First-principles data

rev-vdW-DF2 gives PtSbSe [P2<sub>1</sub>3] a mean density of states in a window of roughly ±0.4 eV centred on E<sub>F</sub> of 0.432 states/eV per atom.